First-principles data

We ran HSE06 on orthorhombic Cu$_3$Ni$_3$Sn$_2$ in Fmmm (+3% biaxial strain in the (100) plane, other dimensions held) and found that its electronic DOS in a window of about ±0.2 eV centered on the Fermi energy is 0.393 states/eV per atom, its strain energy E$_s$ is 19.18 meV per atom and its average in-plane stress (tensile positive) is 7.036 GPa.

When rhombohedral Nb$_2$Co$_3$Cu in R-3m is calculated with HSE06 (remark: doubtful: the cells may be in different spin or electronic states, so their differences needn't come from the stated change), the electronic DOS in a window of about ±0.2 eV centered on the Fermi energy is 0.575 states/eV per atom.

When tetragonal Mg$_2$HgN$_2$ in I4/mmm is calculated with rev-vdW-DF2, the electronic DOS in a window of about ±0.2 eV centered on the Fermi energy is 0.211 states/eV per atom.

We ran vdW-DF3-opt1 on tetragonal BaCuGaSi$_2$ in I-4m2 and found that its electronic DOS in a window of about ±0.2 eV centered on the Fermi energy is 0.222 states/eV per atom.

When tetragonal Y$_2$SbO$_2$ in I4/mmm is calculated with PBEsol, the electronic DOS in a window of about ±0.2 eV centered on the Fermi energy is 0.131 states/eV per atom, the arithmetic mean of the Voigt and Reuss shear moduli is 38.73 GPa, the aggregate Young's modulus Y (VRH) is 99.97 GPa, the elastic stiffness constant C$_{11}$ is 152.9 GPa, the elastic stiffness constant C$_{12}$ is 69.45 GPa and the elastic stiffness constant C$_{13}$ is 39.34 GPa.

When SrNb2Au2 in I4/mmm is calculated with r2SCAN, the electronic DOS in a window of about ±0.2 eV centered on the Fermi energy is 0.989 states/eV per atom.

We ran HSE06 on tetragonal ScTiAu$_4$Al$_2$ in P4/mmm and found that its electronic DOS in a window of about ±0.2 eV centered on the Fermi energy is 0.250 states/eV per atom.

We ran HSEsol on trigonal KLiHgF$_6$ in P312 and found that its electronic DOS in a window of about ±0.2 eV centered on the Fermi energy is 0.914 states/eV per atom.

When AgScZr2 in P4mm is calculated with LAK, the electronic DOS in a window of about ±0.2 eV centered on the Fermi energy is 1.254 states/eV per atom and the average band velocity magnitude at E$_F$ is 2.206 10⁵ m/s.

When tetragonal ZnPbAs$_2$ in I-42d is calculated with PBEsol, the electronic DOS in a window of about ±0.2 eV centered on the Fermi energy is 0.070 states/eV per atom, the arithmetic mean of the Voigt and Reuss shear moduli is 25.86 GPa, the aggregate Young's modulus Y (VRH) is 67.06 GPa, the elastic stiffness constant C$_{11}$ is 76.22 GPa, the elastic stiffness constant C$_{12}$ is 44.29 GPa and the elastic stiffness constant C$_{13}$ is 43.56 GPa.

We ran HSE06 on orthorhombic Pd$_3$Zn$_2$Al in Cmmm (on the lattice of Cu3Zn2Al) and found that its electronic DOS in a window of about ±0.2 eV centered on the Fermi energy is 0.288 states/eV per atom.

When cubic LuCu$_4$In in F-43m is calculated with rev-vdW-DF2+U, the electronic DOS in a window of about ±0.2 eV centered on the Fermi energy is 0.112 states/eV per atom.

When tetragonal Zr$_2$PtSi$_2$ in P4/mbm is calculated with rSCAN, the electronic DOS in a window of about ±0.2 eV centered on the Fermi energy is 0.434 states/eV per atom.

When rhombohedral Ti$_2$GaN in R-3m (+1.5% shear strain between [1-100] and [0001]) is calculated with PBEsol, the electronic DOS in a window of about ±0.2 eV centered on the Fermi energy is 0.421 states/eV per atom, the average band velocity magnitude at E$_F$ is 3.340 10⁵ m/s, the strain energy E$_s$ is 0.918 meV per atom and the shear stress σ$_s$ is 1.568 GPa.

We ran r2SCAN+SOC on tetragonal Sr$_2$AgAu$_4$Sb$_3$ in P-4m2 and found that its electronic DOS in a window of about ±0.2 eV centered on the Fermi energy is 0.295 states/eV per atom.

We ran LAK on B11 AgTi and found that its electronic DOS in a window of about ±0.2 eV centered on the Fermi energy is 0.445 states/eV per atom.

We ran optB88-vdW on Ga3In2Bi5 in I-4m2 (+2.4% biaxial strain in the (100) plane, other dimensions held) and found that its electronic DOS in a window of about ±0.2 eV centered on the Fermi energy is 0.168 states/eV per atom.

When orthorhombic MnIr$_2$ in Cmmm is calculated with OFR2, the electronic DOS in a window of about ±0.2 eV centered on the Fermi energy is 0.952 states/eV per atom, the spin polarisation in the vicinity of the Fermi level is 54.32 % and the largest single-site spin moment (m$_{max}$) is 3.009 μB.

We ran AM05 on cubic LiNi$_7$ in Fm-3m (on the lattice of PtNi7) and found that its electronic DOS in a window of about ±0.2 eV centered on the Fermi energy is 1.245 states/eV per atom, its spin polarisation in the vicinity of the Fermi level is -68.36 % and its largest single-site spin moment (m$_{max}$) is 0.568 μB.

When rhombohedral PbSi$_7$ in R3 is calculated with r2SCAN, the electronic DOS in a window of about ±0.2 eV centered on the Fermi energy is 0.119 states/eV per atom, the arithmetic mean of the Voigt and Reuss shear moduli is 58.07 GPa, the aggregate Young's modulus Y (VRH) is 138.9 GPa, the elastic stiffness constant C$_{11}$ is 150.4 GPa, the elastic stiffness constant C$_{12}$ is 32.76 GPa and the elastic stiffness constant C$_{13}$ is 44.23 GPa.

When tetragonal TiTa$_2$W in P4/mmm is calculated with AM05, the electronic DOS in a window of about ±0.2 eV centered on the Fermi energy is 1.428 states/eV per atom and the average band velocity magnitude at E$_F$ is 3.970 10⁵ m/s.

We ran optB86b-vdW on NbSnSSe3 in P3m1 and found that its electronic DOS in a window of about ±0.2 eV centered on the Fermi energy is 0.438 states/eV per atom.

We ran r2SCAN+SOC on monoclinic Lu$_3$HfPd$_4$ in Cm (+0.8% uniaxial strain along [001]) and found that its electronic DOS in a window of about ±0.2 eV centered on the Fermi energy is 0.547 states/eV per atom.

When hexagonal Mg$_4$Pt$_2$GaGe in P-6m2 is calculated with r2SCAN, the electronic DOS in a window of about ±0.2 eV centered on the Fermi energy is 0.148 states/eV per atom.

When monoclinic Pb$_2$Ge$_3$C in Cm (at 4 GPa) is calculated with HSE06, the electronic DOS in a window of about ±0.2 eV centered on the Fermi energy is 0.061 states/eV per atom.

We ran PBEsol on orthorhombic Zr$_2$TiIr$_2$In$_3$ in Amm2 (remark: doubtful) and found that its electronic DOS in a window of about ±0.2 eV centered on the Fermi energy is 0.368 states/eV per atom.

We ran PBEsol on orthorhombic Ca$_2$FeO$_3$ in Immm and found that its electronic DOS in a window of about ±0.2 eV centered on the Fermi energy is 0.496 states/eV per atom, its spin polarisation in the vicinity of the Fermi level is -77.94 %, its arithmetic mean of the Voigt and Reuss shear moduli is 72.73 GPa, its aggregate Young's modulus Y (VRH) is 180.2 GPa, its Poisson's ratio (Voigt–Reuss–Hill average) is 0.238 and its polycrystalline longitudinal elastic wave velocity v$_l$ is 7.082 km/s.

When tetragonal ZrTaNbRu$_3$ in P4mm is calculated with PBEsol, the electronic DOS in a window of about ±0.2 eV centered on the Fermi energy is 0.904 states/eV per atom, the arithmetic mean of the Voigt and Reuss shear moduli is 71.33 GPa, the aggregate Young's modulus Y (VRH) is 193.5 GPa, the elastic stiffness constant C$_{11}$ is 362.9 GPa, the elastic stiffness constant C$_{12}$ is 154.4 GPa and the elastic stiffness constant C$_{13}$ is 177.8 GPa.

When hexagonal InP in P6$_3$/mmc (at 2 GPa) is calculated with HSE06, the electronic DOS in a window of about ±0.2 eV centered on the Fermi energy is 0.242 states/eV per atom and the average band velocity magnitude at E$_F$ is 6.786 10⁵ m/s.

We ran rev-vdW-DF2 on LaScNi2Sn2 in P-3m1 (at 2 GPa) and found that its electronic DOS in a window of about ±0.2 eV centered on the Fermi energy is 0.485 states/eV per atom.

When Co3Si in P63/mmc (-2.4% uniaxial strain along [0001]) is calculated with rVV10, the electronic DOS in a window of about ±0.2 eV centered on the Fermi energy is 1.192 states/eV per atom, the strain energy E$_s$ is 8.305 meV per atom and the uniaxial stress (tension positive) is -10.25 GPa.

When orthorhombic TiTa$_2$Sb in Ama2 is calculated with r2SCAN (remark: doubtful: the average over energy may be far from the value at the Fermi level itself, and can even change the other way), the electronic DOS in a window of about ±0.2 eV centered on the Fermi energy is 0.980 states/eV per atom.